Simulation summary

With rev-vdW-DF2, we obtain for the reaction Mo(CH2CHCH2)(CO)* → Mo(CO)* + CH2CHCH2* on Mo(110) (remark: this method missed its lab check) an activation barrier relative to the adsorbed reactant of 0.62 eV.

Calculations on RuO(C6H6)(a) → RuO(a) + C6H6(a) on the ruthenium (10-11) surface with r²SCAN+rVV10//rev-vdW-DF2 (remark: the same calculation in rev-vdW-DF2 missed its lab check; close to its periodic image, so may depend on the cell's size) yield an activation barrier relative to the adsorbed reactant of 0.12 eV.

With rev-vdW-DF2, we obtain for the reaction cyclo[C(CH3)(O)CHCHCHCH]* → (MeCp)* + O* on Rh(211) (remark: this method missed its lab check) an activation barrier relative to the adsorbed reactant of 0.44 eV.

With r²SCAN+rVV10//rev-vdW-DF2, we obtain for the reaction Al(hfac)* → Al* + hfac* on Ir(111) (hfac: hexafluoroacetylacetonate) (remark: the same calculation in rev-vdW-DF2 missed its lab check) an activation barrier relative to the adsorbed reactant of 1.65 eV.

Calculations on the bond scission of adsorbed CH3N(CH2)CH3 that gives CH3N(CH)CH3* and H* on cobalt (0001) with rev-vdW-DF2 (remark: this method missed its lab check) yield an activation barrier relative to the adsorbed reactant of 0.54 eV.

With RPBE//rev-vdW-DF2, we obtain for the reaction cyclo[CH2CHCHCHCHCH]* → C6H6* + H* on Si-terminated hexagonal MoSi2(10-11) an activation barrier relative to the adsorbed reactant of 0.75 eV.

Calculations on the reaction Al(C2H5)3* → Al(C2H5)2* + C2H5* on Al-terminated θ-CuAl2(001) precovered with 2.2 dmap per nm² (1.83 nm² cell, dmap: 1-dimethylamino-2-propoxide) with r²SCAN+rVV10//rev-vdW-DF2 (remark: the same calculation in rev-vdW-DF2 missed its lab check on clean surfaces' barriers; the surface itself rearranges; it may split as it lands; the layer rearranges into a higher form than its reference, and a lower one may exist) yield an activation barrier relative to the adsorbed reactant of 1.37 eV.

With RPBE//rev-vdW-DF2, we obtain for the reaction CH3C(CH3)N* → CH3C(CH2)N* + H* on Co/Si-terminated CoSi(100) an activation barrier relative to the adsorbed reactant of 1.30 eV.

Calculations on the elementary step Ta(NH2)I3* → Ta(NH2)I2* + I* on the N-terminated (10-11) surface of ε-phase TaN with rev-vdW-DF2 (remark: this method missed its lab check; further bonds break past the saddle) yield an activation barrier relative to the adsorbed reactant of 0.03 eV.

Calculations on the dissociation step Mo(NH2)(HF)F3(ad) → Mo(NH2)F3(ad) + HF(ad) on β-Mo2N(001) with mixed Mo/N termination with r²SCAN+rVV10//rev-vdW-DF2 (remark: the same calculation in rev-vdW-DF2 missed its lab check; may include the slab's own magnetism) yield an activation barrier relative to the adsorbed reactant of 0.21 eV.

Calculations on the reaction SiI* → I* + Si* on Si-terminated C49-TiSi2(021) (axes a < c < b) with optB88-vdW//rev-vdW-DF2 (remark: the same calculation in rev-vdW-DF2 missed its lab check; the barrier may be too low, as DFT didn't follow the whole path) yield an activation barrier relative to the adsorbed reactant of 0.43 eV.